First-principles data

| compound | space group | case | theory | result | lab value |
|---|---|---|---|---|---|
| N1 Sr2 Tl2 | Pmmn | - | r2SCAN, for the best-conducting or the mean polarisation | lowest plasmon energy for the most conductive or the average polarisation 6.14 eV | - |
| Cl2 N1 P1 | P3₁21 | - | r2SCAN+D4 | total magnetic moment per atom 0.00 Bohr magnetons per atom | - |
| Cu1 Te1 | P-3m1 | - | r2SCAN+rVV10 | mass density 6.76 g/cc; atomization energy per atom 3.38 eV atom⁻¹; total DOS at the Fermi energy 0.525 per eV per atom | Cu1 Te1 (Pmmn): cohesive energy 578 kJ/mol (heats of formation); Cu1 Te1 (orthorhombic, Pmmn): density 7.09 g/cm³ (298 K) |
| Cs1 Na1 Te1 | P4/nmm | - | r2SCAN+rVV10 | total magnetic moment per atom 0.00 Bohr magnetons per atom | - |
| As1 Cd2 I3 Li2 | P-4m2 | - | r2SCAN+rVV10 | ΔH_f -0.85 eV atom⁻¹ | - |
| γ-Mg₂GeO₄ | - | - | DD-r2SCANH with spin-orbit coupling | difference between the lowest direct and fundamental band gaps (E_dir − E_g) in DD-r2SCANH 0.00 eV | - |
| Li5 N2 Na1 | Imm2 | temperature: 300 | Boltzmann equation in PET-MAD, on a structure that the potential relaxed and DFT didn't | average lattice thermal conductivity at 300 K from the Boltzmann transport equation with a machine-learned potential 4.88 W m⁻¹ K⁻¹; BTE-calculated κ_latt in the direction of easiest heat flow at 300 K (ML interatomic potential) 5.32 W m⁻¹ K⁻¹; lowest principal lattice thermal conductivity (LTC) at 300 K from a phonon BTE calculation with a machine learning potential (MLP) 4.52 W m⁻¹ K⁻¹; highest-to-lowest directional ratio of lattice thermal conductivity κ_l at 300 K obtained by solving the BTE with a machine learning potential (MLP) 1.18; average isotopically pure lattice thermal conductivity at 300 K (BTE, machine-learning potential) 4.93 W m⁻¹ K⁻¹; MLIP-BTE average phonon linewidth normalized by frequency at 300 K 4.9 % | - |
| NaPd2 | Fd-3m | - | r²SCAN | 300 K resistivity of 8-nm-wide square nanowires calculated with the r²SCAN functional 25.5 μΩ cm | - |